Simulation summary

According to r2SCAN, Ge1 Ir4 Sb3 Sr2 [#115] has a unscreened plasma energy of free electrons of 3.54 eV, a least unscreened plasma energy over polarisations of 1.59 eV, a lowest plasmon of 16.52 eV, a plasmonic quality −ε1/ε2 at 633 nm of 0.26, a sunlight absorbed by an opaque piece of 44 % and a daylight through a 10 nm film of 38 %. According to r2SCAN, Au1 Ga3 Y1 [#107] has a colour CIELAB (L*) of 83, a colour CIELAB (a*) of 0.00, a colour CIELAB (b*) of 4 and a colour CIELAB (C*) of 4. According to r2SCAN, BaPt4In4 [P42/nmc] has an interband ε2 (0.5 eV) of 91, an interband ε2 (0.75 eV) of 56, an interband ε2 (1 eV) of 45, an interband ε2 (1.25 eV) of 34, an interband ε2 (1.5 eV) of 24 and an interband ε2 (2 eV) of 15. According to r²SCAN+rVV10 shifted to the HSE06 gap, Mg1 Sb1 [#61] has a refractive index at long wavelengths of 3.51, an electronic permittivity of 12.3, a refractive index at 589 nm of 4.94, a birefringence at long wavelengths of 0.364, a birefringence at 589 nm of 1.132 and an onset of direct absorption at 1 per μm of 1.61 eV. According to r²SCAN+rVV10, Ba2 Cs1 I8 Y1 [#10] has a mean Bader charge (Cs) of 0.82 e, a mean Bader charge (Ba) of 1.53 e, a mean Bader charge (Y) of 2.00 e and a mean Bader charge (I) of -0.74 e. At the r2SCAN level, Ca1 Ni2 Zn9 [#141] shows a volume of 15 Å³ per atom. At the HSE06 level, Bi6 Sn1 Te10 [#166] shows a calculated least direct gap of 0.80 eV, a calculated band gap with spin-orbit coupling of 0.09 eV and a calculated least direct gap with spin-orbit coupling of 0.10 eV. According to r2SCAN, Ni2 Pr2 Sn1 [#71] has a formation energy of -0.5 eV per atom. According to r2SCAN, Ge6 V2 W1 [#21] has a resistivity times mean free path along worst axis of 55.4 ×10⁻¹⁶ Ω m². At the r²SCAN+U level, MgCrO3 [Pnma] shows a nearest neighbours (Cr–O) of 1.88 Å and a nearest neighbours (Mg–O) of 2.01 Å. At the r²SCAN+U level, Cs2BaCo2O6 [C2/m] shows an electron density of states mass of 16 m_e, an effective density of conduction states at 300 K of 1.6e+21 per cm³, a distance to the next conduction band of its spin of 0.96 eV, a hole mass of 5.3 m_e, a hole density of states mass of 9.7 m_e and an effective density of valence states at 300 K of 7.6e+20 per cm³. At the r²SCAN shifted to the HSE06 gap level, Eu4 F1 Na5 O16 Si4 [#82] shows a refractive index at long wavelengths of 1.72, an electronic permittivity of 2.96, a refractive index at 589 nm of 1.76, a birefringence at long wavelengths of 0.012, a birefringence at 589 nm of 0.020 and a Abbe number of 21.